Mg2Si2Bi3Sb (C2) / SevenNet-l3i5 (machine-learned potential) / ΔHf 0.1 eV atom⁻¹
NbTaAu3Ag3S8 (C222) / r2SCAN+D3(BJ) / ΔHf -0.5 eV atom⁻¹